Calculated properties

compound	system	functional	remark	result
amorphous In-Ga-Zn oxide (In:Ga:Zn = 2:2:1)	O atom (bonded to 2 In and 1 Ga; 3.39 Å from the defect) at interstitial H (charge -1; as a hydroxyl; nearest metals Zn at 2.4 Å, Ga at 2.5 Å, In at 2.5 Å, In at 3.0 Å and Ga at 3.2 Å)	r²SCAN	such values missed their lab check; a learned potential made the glass; it may ionize in a larger cell; metals trap two of the electrons, and in HSE06 such forms are almost never as stable as charge +1	quadrupole coupling C_Q of ¹⁷O 5.37 MHz; field-gradient asymmetry η 0.42
amorphous In-Zn mixed oxide with a molar In-to-Zn ratio of 1:2	O atom (bonded to 2 In and 2 Zn; 2.79 Å from the defect) at interstitial H (charge +1; as a hydroxyl; nearest metals Zn at 2.3 Å, In at 2.6 Å, In at 2.8 Å, In at 2.9 Å and Zn at 3.2 Å)	r²SCAN	such values missed their lab check; a learned potential made the glass	quadrupole coupling C_Q of ¹⁷O 2.55 MHz; field-gradient asymmetry η 0.48
non-crystalline InGaZnO$_4$ formed by cooling at 270 kelvin per picosecond	O atom (bonded to 3 In and 1 Ga; 2.68 Å from the defect) at an O vacancy holding one H (charge -1; as H on metal; the missing O was bonded to 2 In, 1 Ga and 1 Zn; nearest metals In at 1.9 Å, Ga at 1.9 Å, Zn at 2.0 Å, In at 2.7 Å and Ga at 3.6 Å)	r²SCAN	such values missed their lab check; a learned potential made the glass; it may ionize in a larger cell; metals trap two of the electrons, and in HSE06 such forms are almost never as stable as charge +1	quadrupole coupling C_Q of ¹⁷O 2.98 MHz; field-gradient asymmetry η 0.43
amorphous mixed oxide of indium, gallium and zinc in the atomic proportions 1:1:4	O atom (bonded to 2 In and 2 Zn at 2.02 to 2.26 Å), pristine, quenched model 1	HSE06 on r2SCAN geometries	such values missed their lab check; a learned potential made the glass	quadrupole coupling C_Q of ¹⁷O 4.28 MHz
amorphous In-Zn mixed oxide with a molar In-to-Zn ratio of 2:1	O atom (of a hydroxyl; neighbours In at 2.18 Å (which has 5 O), In at 2.30 Å (6 O), In at 2.63 Å (6 O); H at 0.978 Å; 0.98 Å from the defect) at interstitial H (charge +1; as a hydroxyl; nearest metals Zn at 2.7 Å, In at 2.7 Å, In at 2.9 Å, Zn at 3.0 Å and In at 3.2 Å)	HSE06 on r2SCAN geometries	such values missed their lab check; a learned potential made the glass	quadrupole coupling C_Q of ¹⁷O -5.57 MHz; field-gradient asymmetry η 0.08
amorphous Ga-Zn oxide (Ga:Zn = 1:2)	O atom (of a hydroxyl; neighbours Zn at 2.06 Å (which has 4 O), Zn at 2.21 Å (4 O), Zn at 2.30 Å (5 O); H at 0.973 Å; 0.97 Å from the defect) at interstitial H (charge +1; as a hydroxyl; nearest metals Zn at 2.5 Å, Zn at 2.5 Å, Zn at 2.7 Å, Zn at 2.9 Å and Zn at 3.2 Å)	LAK on r2SCAN geometries	such values missed their lab check; a learned potential made the glass; includes a lasting rearrangement of the glass	quadrupole coupling C_Q of ¹⁷O -6.43 MHz; field-gradient asymmetry η 0.37
amorphous mixed oxide of indium, gallium and zinc in the atomic proportions 1:1:2	O atom (bonded to 1 Ga and 2 Zn at 1.83 to 1.94 Å), pristine, quenched model 4	r2SCAN with semicore states	such values missed their lab check; a learned potential made the glass	quadrupole coupling C_Q of ¹⁷O 4.91 MHz
amorphous In-Zn mixed oxide with a molar In-to-Zn ratio of 1:1	O atom (neighbours Zn at 1.93 Å (which has 4 O), Zn at 1.96 Å (2 O), Zn at 1.97 Å (5 O), In at 2.12 Å (5 O); 3.06 Å from the defect) at an O vacancy (charge 0; the missing O was bonded to 1 In and 3 Zn; nearest metals Zn at 1.4 Å, Zn at 1.8 Å, Zn at 1.9 Å, In at 2.3 Å and Zn at 3.0 Å)	LAK on r2SCAN geometries	such values missed their lab check; a learned potential made the glass; the sign means little, as η is near 1	quadrupole coupling C_Q of ¹⁷O 1.16 MHz; field-gradient asymmetry η 0.94
amorphous In-Zn mixed oxide with a molar In-to-Zn ratio of 1:3	O atom (neighbours Zn at 1.95 Å (which has 4 O), Zn at 2.07 Å (4 O), Zn at 2.08 Å (4 O), In at 2.11 Å (5 O); 2.44 Å from the defect) at an O vacancy (charge 0; the missing O was bonded to 3 In and 1 Zn; nearest metals In at 2.0 Å, In at 2.0 Å, In at 2.7 Å, Zn at 2.7 Å and Zn at 2.9 Å)	r²SCAN	such values missed their lab check; a learned potential made the glass; it may ionize in a larger cell	quadrupole coupling C_Q of ¹⁷O 2.08 MHz; field-gradient asymmetry η 0.18
amorphous mixed oxide of indium, gallium and zinc in the atomic proportions 1:3:2	O atom (bonded to 1 In and 2 Ga; to 1 In, 2 Ga and 1 Zn without the defect; 2.74 Å from the defect) at interstitial H (charge -1; as H on metal; nearest metals Ga at 1.6 Å, Ga at 2.4 Å, Zn at 2.4 Å, Ga at 2.8 Å and Zn at 2.9 Å)	HSE06 on r2SCAN geometries	such values missed their lab check; a learned potential made the glass; usually not the lowest form at this charge; includes a lasting rearrangement of the glass	quadrupole coupling C_Q of ¹⁷O 4.57 MHz
amorphous In-Ga mixed oxide with a molar In-to-Ga ratio of 3:1	O atom (bonded to 1 In and 2 Ga; 3.42 Å from the defect) at an O vacancy holding two H (charge +2; as one H on metal and a hydroxyl; the missing O was bonded to 1 In and 2 Ga; nearest metals Ga at 1.7 Å, Ga at 2.2 Å, In at 2.4 Å, In at 3.2 Å and Ga at 3.4 Å)	LAK on r2SCAN geometries	such values missed their lab check; a learned potential made the glass; includes a lasting rearrangement of the glass	quadrupole coupling C_Q of ¹⁷O 5.74 MHz
amorphous In-Ga-Zn oxide (In:Ga:Zn = 2:1:1)	O atom (bonded to 2 In and 2 Zn; 2.48 Å from the defect) at interstitial H (charge -1; as H on metal; nearest metals Zn at 1.7 Å, In at 1.9 Å, In at 2.6 Å, Zn at 2.7 Å and In at 3.0 Å)	r²SCAN	such values missed their lab check; a learned potential made the glass; usually not the lowest form at this charge	quadrupole coupling C_Q of ¹⁷O 2.35 MHz; field-gradient asymmetry η 0.69
amorphous form of Ga$_2$O$_3$	O atom (bonded to 3 Ga at 1.80 to 1.92 Å) (the higher in coupling of 2 such), pristine, quenched model 2	r2SCAN with semicore states	such values missed their lab check; a learned potential made the glass	quadrupole coupling C_Q of ¹⁷O 4.95 MHz
amorphous Ga-Zn mixed oxide with a molar Ga-to-Zn ratio of 1:5	O atom (bonded to 2 Ga and 1 Zn at 1.80 to 1.97 Å), pristine, quenched model 1	LAK on r2SCAN geometries	such values missed their lab check; a learned potential made the glass	quadrupole coupling C_Q of ¹⁷O 5.06 MHz
amorphous mixed oxide of indium, gallium and zinc in the atomic proportions 5:1:6	O atom (bonded to 3 In and 1 Ga at 1.82 to 2.52 Å), pristine, quenched model 1	r2SCAN with semicore states	such values missed their lab check; a learned potential made the glass	quadrupole coupling C_Q of ¹⁷O -4.08 MHz
amorphous mixed oxide of indium, gallium and zinc in the atomic proportions 2:3:1	O atom (bonded to 1 In and 2 Ga; 3.91 Å from the defect) at an O vacancy (charge +2; the missing O was bonded to 1 In and 2 Ga; nearest metals Ga at 2.2 Å, In at 2.3 Å, Ga at 2.4 Å, Ga at 3.4 Å and Zn at 3.5 Å)	r²SCAN	such values missed their lab check; a learned potential made the glass	quadrupole coupling C_Q of ¹⁷O 3.37 MHz; field-gradient asymmetry η 0.41